Calculated properties

When an In atom (bonded to 6 O at 2.02 to 2.57 Å) in amorphous InGaZnO4 of low density (4.75 g/cm³) (defect-free, quenched sample 3) is calculated with LAK on r2SCAN geometries (remark: such values missed their lab check, which had only other elements; a learned potential made the glass), the nuclear quadrupole interaction constant C_Q(¹¹⁵In) is -227 MHz.
We ran HSE06 on r2SCAN geometries on an In atom (bonded to 6 O; 3.19 Å from the defect) at interstitial H (charge +1; as a hydroxyl; nearest metals In at 2.3 Å, In at 2.5 Å, In at 2.6 Å, Ga at 2.6 Å and In at 3.2 Å) in amorphous In-Ga-Zn oxide (In:Ga:Zn = 5:1:3) (remark: such values missed their lab check, which had only other elements; a learned potential made the glass) and found that its nuclear quadrupole interaction constant C_Q(¹¹⁵In) is -210 MHz.